Formula & Symmetry & Case & Functional & Magnetic moment [μB/atom] & expt. \\
\hline
monoclinic OsS$_{2}$Br$_{12}$ & No. 12 & at 1.5 gigapascals & MS0 & 0.13 & - \\
trigonal CrMo$_{2}$O$_{8}$ & No. 164 & - & rev-vdW-DF2 & 0.18 & - \\
Heusler MnCo$_{2}$Si & No. 225 & (001)-plane biaxial strain: +2.4% & PBEsol+SOC & 1.25 & unstrained MnCo2Si (L2_1 Heusler, Fm-3m): saturation moment per atom = 1.25 μB \\
tetragonal Cd$_{4}$MnPd$_{5}$ & No. 123 & AFM, alternating (001) planes & HSE & 0.00 & - \\